crystal  space group  method  remark  net moment [μB per atom]  measured
rocksalt SrO  -  r2SCAN+rVV10  -  0.0  -
α-GeTe  R3m  r2SCAN+D4  -  0.0  -
Y3ZrN4  R-3m  r2SCAN+rVV10  -  0.0  -
Co16GeSi15  Fm-3m  r2SCAN meta-GGA  -  0.5  -
YZr2Ga  P4/mmm  r2SCAN meta-GGA  -  0.0  -
In9As8N  P1  r2SCAN meta-GGA  -  0.0  -
BaNb2O6  Pmma  HSE06 hybrid DFT  -  0.0  -
Li2PdSb  Fm-3m  r2SCAN+rVV10  -  0.0  -
CuMnCl3  R-3  DFT (PBEsol)  -  0.0  -
ZrAs4O12  Pbcn  r2SCAN meta-GGA  -  0.0  -
Pb16Ti15WO48  I4mm  r2SCAN meta-GGA  the magnetic order is undecided  0.0  -
ScAsS  Pnma  r2SCAN+rVV10  -  0.0  -
Tl2WO4  P-3m1  HSE06 hybrid DFT  -  0.0  -
Mg2ZnAs2  P3m1  r2SCAN meta-GGA  -  0.0  -
alpha-Zr2N2S  -  r2SCAN meta-GGA  -  0.0  -
Fe7Ga3  C2/m  r2SCAN meta-GGA  -  1.8  -
BaTm2Se4  Pnma  r2SCAN meta-GGA  4f moments left out  0.0  -
Zn7Ni8FeO16  R-3m  r2SCAN+U  -  0.0  -
In16Te8Se15S  Cm  HSEsol  -  0.0  -
In3Se4  C2/m  r2SCAN meta-GGA  -  0.0  -
CaCu5-type GdFe5  P6/mmm  r2SCAN meta-GGA  -  0.8  saturation moment per atom = 0.833 μB (hexagonal)
PtCu  P4/mmm  r2SCAN meta-GGA  -  0.0  -
Ba3CdGa  Cmcm  r2SCAN+rVV10  -  0.0  -
Hf24SnSi7O64  P-42m  r2SCAN meta-GGA  -  0.0  -
BiInTe  Pnma  HSE06 hybrid DFT  -  0.0  -
Ag3SnTe4  I-42m  r2SCAN meta-GGA  -  0.0  -
Sr24YIr7O48  P-1  r2SCAN meta-GGA  the magnetic order is undecided  0.0  -
Bi2ZnO5  Pbca  r2SCAN meta-GGA  -  0.0  -
Ni5Ga2Sb  I4/mmm  r2SCAN meta-GGA  the magnetic order is undecided  0.1  -
Li2MnGeO4  Pmn21  r2SCAN+U  -  0.0  -
Ba3VO6  Cmc21  r2SCAN+U  the magnetic order is undecided  0.1  -
Ba7CdAs16S32  P1  HSEsol  -  0.0  -